Calculated properties

Crystal	Case	Theory	Remark	log10 of the gas-surface reaction rate in s⁻¹ per free site at a reactant gas pressure of 1 Torr and 400 °C	log10 of the gas-surface reaction rate in s⁻¹ per free site at a reactant gas pressure of 1 Torr and 600 °C	log10 of the gas-surface reaction rate in s⁻¹ per free site at a reactant gas pressure of 1 Torr and 800 °C	log10 of the gas-surface reaction rate in s⁻¹ per free site at a reactant gas pressure of 1 Torr and 1000 °C	log₁₀ of the first-order rate constant for reaction from the adsorbed state, in s⁻¹, at 400 °C	log₁₀ of the first-order rate constant for reaction from the adsorbed state, in s⁻¹, at 600 °C
H-terminated Si(110) except at the reaction site	reaction SiHCl3(g) → SiCl3* + H* (dissociative adsorption) at two bonded surface atoms (bare Si and bare Si), in-plane supercell area 1.25 nm²	transition-state theory on rev-vdW-DF2//r2SCAN+rVV10	r2SCAN+rVV10 missed its lab check on barriers	-1.1	-0.5	-0.1	0.2	7.4	8.4